First-principles data

Compound & Space group & System & Method & Remark & Result & experiment \\
\hline
MgLu2B6 & P6/mmm & - & r2SCAN & - & density of states within about 0.4 eV of the Fermi level 0.224 states/eV per atom; shear modulus (Hill average) 169.0 GPa; Young's modulus (Hill average) 382.1 GPa; elastic constant C11 443.5 GPa; elastic constant C12 52.71 GPa; elastic constant C13 49.84 GPa & - \\
Sr₂Au₃Zn₄Sn & P4̄m2 & neutral missing Au atom (4-fold site), periodic cell with 30 atoms & rev-vdW-DF2 & - & density of states within about 0.4 eV of the Fermi level 0.438 states/eV per atom & - \\
Ca3MgO4 & Pmmm & neutral Mg vacancy, 32-atom cell & r2SCAN & - & net spin moment of the cell 1.978 μB; largest spin moment on one atom 0.296 μB & - \\
GeSe₂ & P3₁21 & - & HSE06 & - & calculated band gap 2.16 eV & GeSe2 (amorphous): optical gap = 2.2 eV (optical absorption) \\
GaAl₂In₃P₃Sb₃ & Pmm2 & - & HSE06 & - & calculated band gap 0.65 eV & - \\
Sc₃SiSe₂ & C2/c & neutral interstitial H, supercell size: 36 atoms, reference: pure elements & PBEsol & - & defect formation energy 0.23 eV & - \\
(010) CaBi₂O₄ surface & Fdd2 & film 6.0 angstroms in thickness & HISS+SOC & doubtful: it includes the strain energy of another functional's geometry & surface energy 0.32 J/m2 & - \\
(101̄0) AuPd₂InSn₂ surface & P3̄m1 & film 11.9 angstroms in thickness & PBEsol & - & surface energy 0.75 J/m2 & - \\